Computed values

Calculations on orthorhombic Li$_{3}$RhH$_{4}$ [Pmmm] with r2SCAN yield a mass density of 3.38 g/cm³, an E$_{coh}$ per atom of 2.85 eV/atom and an electronic DOS g(E$_{F}$) of 0.107 per eV per atom.

With r²SCAN+rVV10, we obtain for tetragonal LiCoAs [P4/nmm] a mass density of 5.64 g/cm³, a decomposition energy ΔE$_{d}$ (compound minus competing phases) of 9 meV atom⁻¹, an E$_{coh}$ per atom of 3.68 eV/atom and an electronic DOS g(E$_{F}$) of 0.59 per eV per atom.

Calculations on orthorhombic ZrTe$_{3}$ [Pmmn] with r²SCAN+D4 yield a mass density of 6.50 g/cm³, a decomposition energy ΔE$_{d}$ (compound minus competing phases) of -5 meV atom⁻¹ and an electronic DOS g(E$_{F}$) of 0.30 per eV per atom. As measured, ZrTe3 (P21/m) has a density of 6970 kg/m³.

Calculations on trigonal Mg$_{2}$SnSb$_{2}$ [P$\bar{3}$m1] with r²SCAN+rVV10 yield a mass density of 4.86 g/cm³ and an E$_{coh}$ per atom of 2.82 eV/atom.

Calculations on Cu2ZrIn [Fm-3m] with PBE yield a mass density of 8.28 g/cm³, a decomposition energy ΔE$_{d}$ (compound minus competing phases) of -36 meV atom⁻¹, an E$_{coh}$ per atom of 4.13 eV/atom and an electronic DOS g(E$_{F}$) of 0.35 per eV per atom.

Calculations on geikielite (MgTiO3) [R-3] with vdW-DF3-opt2 yield a mass density of 3.88 g/cm³ and a decomposition energy ΔE$_{d}$ (compound minus competing phases) of -25 meV atom⁻¹. Experimentally, it has a density of 4 g/cm³.

Calculations on orthorhombic LuHSe$_{2}$ [Cmc2$_{1}$] with r²SCAN+D3 yield a mass density of 5.64 g/cm³ and a decomposition energy ΔE$_{d}$ (compound minus competing phases) of 33 meV atom⁻¹.

With r2SCAN, we obtain for Ir2FeGa [Fm-3m] a mass density of 15.47 g/cm³, a decomposition energy ΔE$_{d}$ (compound minus competing phases) of -23 meV atom⁻¹, an E$_{coh}$ per atom of 5.79 eV/atom and an electronic DOS g(E$_{F}$) of 0.52 per eV per atom.

With r2SCAN, we obtain for orthorhombic BaSeO$_{3}$ [Pnma] (no spin) a mass density of 4.96 g/cm³ and an E$_{coh}$ per atom of 4.66 eV/atom.

Calculations on trigonal Ca$_{3}$NS [P3m1] with r2SCAN yield a mass density of 2.28 g/cm³, a decomposition energy ΔE$_{d}$ (compound minus competing phases) of 143 meV atom⁻¹, an E$_{coh}$ per atom of 4.18 eV/atom and an electronic DOS g(E$_{F}$) of 0.20 per eV per atom.

Calculations on Ba2ZnN2 [I4/mmm] with r²SCAN+rVV10 yield a mass density of 5.52 g/cm³, a decomposition energy ΔE$_{d}$ (compound minus competing phases) of -63 meV atom⁻¹ and an E$_{coh}$ per atom of 3.81 eV/atom.

Calculations on Mn3GaN [Pm-3m] with r2SCAN yield a mass density of 6.48 g/cm³, a decomposition energy ΔE$_{d}$ (compound minus competing phases) of -17 meV atom⁻¹, an E$_{coh}$ per atom of 3.87 eV/atom and an electronic DOS g(E$_{F}$) of 0.52 per eV per atom.